When the dissociation step *CH<sub>2</sub>C → *CH<sub>2</sub> + *C on the (110) facet of Mo is calculated with r²SCAN+rVV10//rev-vdW-DF2 (remark: not checked against measurements), the reaction energy for separately adsorbed reactants and products is -0.28 eV.
We ran scalar-relativistic r²SCAN on a single gas-phase pair of neutral F and Te atoms (lowest-energy state found, separate α and β spatial orbitals) and found that its excess of α over β electrons at an interatomic distance of 0.2 Å is 1, its excess of α over β electrons at an interatomic distance of 0.25 Å is 1, its excess of α over β electrons at an interatomic distance of 0.3 Å is 1, its excess of α over β electrons at an interatomic distance of 0.35 Å is 1, its excess of α over β electrons at an interatomic distance of 0.4 Å is 1 and its excess of α over β electrons at an interatomic distance of 0.45 Å is 1.
When the gas-phase dissociation SeCl(NMe2) → SeCl + NMe2 is calculated with CCSD(T)//ωB97X-D3(BJ) (remark: not checked against measurements), the bond dissociation energy D_0 is 2.40 eV.
When gaseous Rh(CO)3 (name: tricarbonylrhodium) is calculated with ωB97M-V//ωB97X-D3(BJ), the weight of Rh-centered 4d orbitals in the vertical-ionization hole orbital is 39 %, the weight of C-centered 2p orbitals in the vertical-ionization hole orbital is 22 %, the weight of C-centered 2s orbitals in the vertical-ionization hole orbital is 14 %, the weight of O-centered 2p orbitals in the vertical-ionization hole orbital is 10 %, the weight of Rh-centered 5s orbitals in the vertical-ionization hole orbital is 7 % and the contribution from outside the free atoms' occupied shells to the orbital emptied by vertical ionisation is 7 %.
We ran r2SCAN on Ca and V co-doped wurtzite AlN (8.33% and 4.17% of cation sites, respectively) (σ = 0, monodomain, single SQS configuration, Al<sub>42</sub>Ca<sub>4</sub>V<sub>2</sub>N<sub>48</sub>) (remark: not checked against measurements) and found that its piezoelectric coefficient e<sub>33</sub> is 1.53 C/m², its piezoelectric coefficient e<sub>31</sub> is -0.54 C/m², its piezoelectric coefficient e<sub>15</sub> is -0.29 C/m² and its e<sub>31</sub>,f is -1.11 C/m².
When the reaction Si-CH3 + HF → Si-F + CH4 of one molecule with one Si-CH3 bond in carbon-doped oxide (SiCOH) with two CH3 for every three Si (amorphous Si<sub>27</sub>C<sub>18</sub>O<sub>45</sub>H<sub>54</sub> model) (attack on Si bonded to 3 O and 1 C, cleaving one 1.83 Å bond to C that carries 3 H and 1 Si, at 109°, 110° and 113° to that bond, site chosen for low TS energy) is calculated with rev-vdW-DF2 on r²SCAN+rVV10 geometries (remark: the same calculation in r2SCAN+rVV10 missed its lab check on reaction energies; the glass is a bond-switching model), the net reaction energy (zero at infinitely separated molecule and glass, byproduct evolved as free gas, exothermic negative) is -1.43 eV.
When solid Mo(C20H30Si)H2 (C20H30Si has SMILES Cc1c(C)c(C)[c-]([Si](C)(C)[c-]2c(C)c(C)c(C)c2C)c1C) (molecular crystal, SG P-1, 4 f.u./primitive cell, hypothetical packing modeled on the W analog) is calculated with rev-vdW-DF2 (remark: this method missed its lab check on differences between like compounds; this functional's sublimation energies depend on the pseudopotentials), the electronic sublimation energy (no vibrational corrections) is 134.1 kJ/mol, the sublimation enthalpy at 298 K from the static energy with a −2RT correction is 129.1 kJ/mol, the rigid-molecule static sublimation energy (in-crystal molecular geometry) is 137.0 kJ/mol and the ΔE<sub>intra</sub> (crystal conformation → relaxed gas-phase conformation) is -2.9 kJ/mol.
We ran harmonic transition-state theory on RPBE//rev-vdW-DF2 on the reaction AlH2(Cp)* → AlH(Cp)* + H* on Al-terminated γ-TiAl(110) (remark: the saddle has no imaginary mode on a rigid slab; the path may not begin at the reactant's pose) and found that its log10 of the reverse rate constant in s⁻¹ at 300 °C, per site at unit coverages is 8.1 and its reactive sticking coefficient at 300 °C (log10) is 0.0.
When the reaction [C4H9S]* + AlCl3 → Cl* + [C4H9S]AlCl2 at a full inhibitor layer of butanethiol (bound by BuSH → C4H9S* + ½ H2; 6.1 per nm²) on bare Cu(111) surface (1.48 nm² supercell, gas pressure 10 Pa) is calculated with transition-state theory on rev-vdW-DF2//r²SCAN+rVV10 (remark: not checked against measurements; with estimated vibrations), the log10 of the site-normalized net reaction rate in s⁻¹ at 150 °C, with competing channels neglected is -21.8, the log10 of the site-normalized net reaction rate in s⁻¹ at 250 °C, with competing channels neglected is -17.5 and the log10 of the site-normalized net reaction rate in s⁻¹ at 350 °C, with competing channels neglected is -14.6.
When interstitial Al in Ti3SiC2 (space group P63/mmc) is calculated with optB86b-vdW on r²SCAN geometries (remark: not checked against measurements; a lower, disordered structure isn't counted; it pushes an atom of Si off its site), the solution energy of Al relative to bulk Al is 1.62 eV.
When Si–O bond cleavage in Si(NHSiH<sub>3</sub>)(OSiH<sub>3</sub>)(OH)-OSiH<sub>3</sub> (silicon oxynitride cluster model) by H2O in aqueous solution (associative reaction in pure water with 3 more waters included explicitly) is calculated with LC-ωPBE-D3(BJ)/SMD//B3LYP-D4 (remark: this method missed its lab check; in ωB97M-V/SMD it lies below a neighboring minimum, so is no barrier from that side), the ΔG<sub>TS1</sub> relative to the sum of the isolated reactants (Si–O bond making, T = 25 °C) is 48.5 kJ/mol, the Gibbs free energy of the second transition state (H transfer) relative to the separated reactants at 25 °C is 75.3 kJ/mol, the ΔG(separated reactants → H-transfer TS3) at 25 °C is 77.0 kJ/mol and the fourth transition-state free energy with respect to infinitely separated reactants (silicon–oxygen bond cleavage, 25 °C) is 76.1 kJ/mol.
When an In atom (bonded to 6 O; 3.70 Å from the defect) at an O vacancy (charge +2; the missing O was bonded to 2 In and 1 Ga; nearest metals In at 2.0 Å, In at 2.4 Å, Ga at 2.6 Å, Ga at 3.0 Å and Ga at 3.4 Å) in amorphous In-Ga-Zn-O (In:Ga:Zn = 3:2:1) is calculated with r2SCAN (remark: not checked against measurements; a learned potential made the glass; without the cell's charged background, about 0.2 eV higher per unit of positive charge; with the core hole its sign may differ), the initial-state In 1s core-level binding energy shift relative to the In average in the defect-free film is -0.10 eV and the ΔE<sub>B</sub>(In 1s, initial state) with respect to the same site in the defect-free cell is 0.09 eV.
When an O atom (bonded to 2 In and 1 Ga; to 2 In, 1 Ga and 1 Zn without the defect; 2.44 Å from the defect) at interstitial H (charge +1; as a hydroxyl; nearest metals In at 2.4 Å, In at 2.5 Å, In at 2.6 Å, Ga at 3.1 Å and In at 3.1 Å) in amorphous In-Ga-Zn-O (In:Ga:Zn = 3:1:1) is calculated with r2SCAN (remark: such values missed their lab check; a learned potential made the glass), the electric quadrupole coupling constant C_Q of the O-17 nucleus is 3.38 MHz and the EFG asymmetry parameter η is 0.73.
When the gas-phase dissociation GaMeCl2⁻ → GaCl2⁻ + CH3 is calculated with ωB97M-V//ωB97X-D3(BJ) (remark: not checked against measurements), the dissociation energy D_0 is 1.23 eV.
We ran LAK on r²SCAN geometries on a Ga atom (bonded to 4 O; 3.37 Å from the defect) at an O vacancy (charge 0; the missing O was bonded to 2 Ga and 1 Zn; nearest metals Zn at 1.5 Å, Ga at 1.6 Å, Ga at 2.3 Å, Ga at 2.5 Å and Ga at 3.4 Å) in amorphous In-Ga-Zn-O (In:Ga:Zn = 2:1:1) (remark: such values missed their lab check; a learned potential made the glass) and found that its C_Q (e²qQ/h) of ⁷¹Ga is 11.2 MHz.
When cyclo[CH<sub>2</sub>CH<sub>2</sub>CH<sub>2</sub>CH<sub>2</sub>CH] adsorbed on silicon-terminated C54-TiSi<sub>2</sub>(111) is calculated with RPBE//rev-vdW-DF2 (remark: the same calculation in rev-vdW-DF2 missed its lab check), the ΔE<sub>form</sub> (ref. CH<sub>4</sub>(g) and H<sub>2</sub>(g)) is 4.83 eV.
When the etch step *Al + *NH2 + HI(g) → *Al-I + NH3(g) (HI turning NH2 into NH3) on AlN(0001) with 3 NH<sub>2</sub> + 1 NH<sub>3</sub> per four top-layer Al atoms, one on each (1.00 nm² supercell) is calculated with r²SCAN+rVV10 (remark: not checked against measurements; other bonds change too; the polar slab has an unscreened field), the overall reaction energy (isolated reactants to isolated products) is 1.67 eV.
We ran HSE06 on an O vacancy in amorphous In-Ga-Zn oxide (In:Ga:Zn = 1:1:2) (162-atom sample no. 3, Fermi level at the conduction band minimum, against ½O2) (remark: a learned potential made the glass; not checked against measurements) and found that its E<sub>f</sub> + E<sub>m</sub> (lowest formation energy, long-range migration barrier), q = +2 is 3.61 eV.
When Mo at the Hf position in baddeleyite-type HfO<sub>2</sub> (M<sub>tot</sub> = 2 μ_B at q = 0, M<sub>tot</sub> = 3 μ_B at q = -1) is calculated with HISS (remark: such values missed their lab check), the vertical emission energy for radiative capture of an electron by the defect in charge state 0 is 0.64 eV and the vertical absorption energy for exciting an electron from the defect at charge -1 to the conduction band is 3.57 eV.
We ran r2SCAN on a substitutional C dopant next to a substitutional S dopant in diamond cubic Si (space group Fd-3m, cubic) (charge 0, C3v symmetry, atom: the defect's S, with 3 Si as neighbours) and found that its on-site force constant along the stiffest axis (all other atoms fixed) is 9.70 eV/Å², its on-site force constant along the intermediate principal axis (all other atoms fixed) is 9.61 eV/Å² and its on-site force constant along the softest direction (all other atoms fixed) is 4.94 eV/Å².
We ran optB88-vdW//rev-vdW-DF2 on Ru(0001) with adsorbed CH<sub>2</sub>C(C)C (remark: the same calculation in rev-vdW-DF2 missed its lab check) and found that its ΔE<sub>form</sub> (ref. CH<sub>4</sub>(g) and H<sub>2</sub>(g)) is 4.93 eV.
When the etch step (*Si)2(*SiH)GeH + HCl(g) → (*Si)2GeHCl + *SiH2 (HCl breaking the Ge-Si dimer bond) on 2×1-reconstructed Si<sub>0.5</sub>Ge<sub>0.5</sub>(100) surface, one H per dimer atom (initial first coordination shell of one Ge: H at 1.54 Å and Si at 2.40, 2.41, 2.44 Å, in-plane cell area 1.22 nm²) is calculated with RPBE//r²SCAN+rVV10 (remark: not checked against measurements; one random arrangement of the alloy), the binding energy of the reactant on the surface before reaction (negative if bound) is 0.08 eV and the ΔE<sub>rxn</sub> (separated reactants → product) is -0.17 eV.
When CH3CHCH2 adsorbed on Hf/N-terminated HfN(100) is calculated with rev-vdW-DF2 (remark: this method missed its lab check on binding energies; the program warned about an electronic state), the adsorption Gibbs free energy ΔG<sub>ads</sub>(T, p) at T = 200 °C and p = 10 Pa, harmonic approximation is 0.30 eV, the adsorption Gibbs free energy ΔG<sub>ads</sub>(T, p) at T = 300 °C and p = 10 Pa, harmonic approximation is 0.57 eV and the adsorption Gibbs free energy ΔG<sub>ads</sub>(T, p) at T = 400 °C and p = 10 Pa, harmonic approximation is 0.83 eV.
When F at the O position next to N at the O position in alpha-Al<sub>2</sub>O<sub>3</sub> (space group R-3c, rhombohedral) (ground-state configuration in each charge state) is calculated with HSE06 (remark: the pair may not be bound; not checked against measurements), the lowest principal value of the force dipole tensor at defect charge q = +2, Fermi level at the top of the valence band (positive when it dilates the crystal) is 3.3 eV, the intermediate principal value of the elastic dipole tensor (positive = expansive) for charge state +2, Fermi level at the VBM is 5.4 eV and the P<sub>max</sub>(q = +2, E<sub>F</sub> = E<sub>VBM</sub>), largest eigenvalue of the elastic dipole tensor (positive = expansion) is 20.6 eV.
We ran r²SCAN + T-matrix on interstitial Zn in β-Si<sub>3</sub>N<sub>4</sub> (charge state +2) (remark: not checked against measurements; the defect's scattering is probably a little low; a weak resonance can come from the cell's size; this method makes the pure crystal's conductivity far too high; rough, as an atom is too loosely held to be harmonic) and found that its resonance frequency for phonon scattering is 1.2 THz.
When a Si dangling bond (backed by two N and one O) with P in place of the Si near the interface of SiO2 on Si3N4 (within non-crystalline Si<sub>3</sub>N<sub>4</sub>, 0.7 Å from interface no. 2) is calculated with r2SCAN (remark: one site in one model; not checked against measurements), the passivation reaction energy (negative if exothermic) exchanging atoms with black P and Si (Fermi level at mid-gap of amorphous Si3N4) is 0.48 eV.
We ran rev-vdW-DF2 on a stack of MoSe2, WSe2 and WSe2 (bottom to top) in AbA BcB AbA stacking (sites lettered from the bottom, anions in capitals, strained to a common lattice) (remark: not checked against measurements) and found that its distance between neighboring atomic planes at the interface of layers 1 and 2 from the bottom is 3.170 Å and its distance between neighboring atomic planes at the interface of layers 2 and 3 from the bottom is 3.183 Å.
We ran rev-vdW-DF2 on acetone adsorbed on bare RuO2(110) (coverage 0.85 per nm², intact) (remark: the same calculation in r2SCAN+rVV10 missed its lab check) and found that its adsorption energy (negative if bound) is -1.50 eV.
When interstitial N in a stack of amorphous HfO2 between TiN(001) electrodes with 5.2 more O per nm² (1.2 Å from the electrode's outer plane at interface 1, 8.6×10¹³ per cm²) is calculated with r2SCAN (remark: one site in one model; includes another atom's leaving its site; includes a wider rearrangement of the stack; not checked against measurements), the E<sub>form</sub> (E<sub>F</sub> = electrode Fermi level, μ referenced to molecular N<sub>2</sub>) is 1.24 eV.
When an O atom (bonded to 1 In, 1 Ga and 1 Zn at 1.95 to 2.03 Å) in InGaZnO<sub>4</sub> in the amorphous state (pristine structure from quench run 2) is calculated with HSE06 on r²SCAN geometries (remark: such values missed their lab check; a learned potential made the glass; the sign means little, as η is near 1), the electric quadrupole coupling constant C_Q of the O-17 nucleus is -5.07 MHz.
We ran rev-vdW-DF2//r²SCAN+rVV10 on the reaction O(surface) + 2 HBr(g) → 2 Br(surface) + H2O(g) on initially bare (10-10) surface of wurtzite ZnO, with 4.5 nm⁻² O each replaced by 2 Br (surface unit cell of 1.34 nm²) (remark: not checked against measurements; a rebuilt layer, which a real surface needn't reach) and found that its coverage-averaged reaction energy, 0 → this coverage is -2.30 eV and its mean ΔE<sub>rxn</sub> from 3.0 nm⁻² up to this coverage is -1.88 eV.
When Y,Gd-codoped t-Hf<sub>0.5</sub>Zr<sub>0.5</sub>O<sub>2</sub> (P42/nmc) with 6.25% Y and 6.25% Gd on the cation sublattice and 3.12% of O sites vacant for charge compensation (zero external stress, random alloy modelled by one Hf<sub>14</sub>Zr<sub>14</sub>Y<sub>2</sub>Gd<sub>2</sub>O<sub>62</sub> SQS) is calculated with HSE06 (remark: the same calculation in r2SCAN+rVV10 missed its lab check; the tetragonal cell is distorted, and is tetragonal only on average; nearer to cubic than to tetragonal), the tr(ε^S)/3 (static, relative) is 29.5, the smallest principal value of ε<sub>r</sub>^S (static) is 25.7, the intermediate principal static dielectric constant at constant strain is 29.7 and the maximum principal value of the clamped static dielectric tensor (constant strain) is 33.0.